Simulation summary

The Mo-H pair (Mo on Al's site and interstitial H) in Al (Fm-3m) (108-site supercell) was studied in RPBE on rescaled r2SCAN geometries (remark: not checked against measurements; takes r2SCAN's k-mesh correction, which is too large for this functional; only an order of magnitude, with no vibrational entropy), where its log₁₀ K_pair at 100 °C (dilute-limit equilibrium ratio of pair concentration to the product of isolated-solute concentrations, all per host atom) equals 2.9 and its log₁₀ K_pair at 400 °C (dilute-limit equilibrium ratio of pair concentration to the product of isolated-solute concentrations, all per host atom) equals 2.0. Within RPBE on rescaled r2SCAN geometries, the interstitial-substitutional O-P pair (P on the Cu site) in Cu (copper) (#225) (108-site supercell) (remark: not checked against measurements; only an order of magnitude, with no vibrational entropy) is found to have a log₁₀ K_pair at 100 °C (dilute-limit equilibrium ratio of pair concentration to the product of isolated-solute concentrations, all per host atom) of 8.3 and a log₁₀ K_pair at 400 °C (dilute-limit equilibrium ratio of pair concentration to the product of isolated-solute concentrations, all per host atom) of 4.9.